Simulation summary

r2SCAN run on dicobalt nitride (Pnnm, No. 58), +2.4% (001) biaxial strain finished: largest Co–ligand distance in the first coordination shell = 1.895 angstrom, εzz (z normal to the (001) plane) = -2.269 %
PBEsol run on Hf2RuCu (P4/mmm, No. 123) finished: wavenumber of the lowest-lying optical phonon at the Brillouin zone centre (negative if imaginary) = 86.66 cm^-1, ρab (phonon-limited, 300 K) = 33.33 μΩ cm, phonon resistivity ρph parallel to c at T = 300 K = 32.88 μΩ cm, electron-phonon interaction constant lambda = 0.647, electronic mean free path ℓ at 300 K = 4.426 nm
PBEsol+D3 run on ZnSb2Te (R3m, No. 160) finished: V/N = 30 Å3/atom
r2SCAN run on SrBrCl (F-43m, No. 216) finished: transverse acoustic velocity vT in polycrystalline form = 1.725 km/s, elastic Debye temperature θD = 183.5 K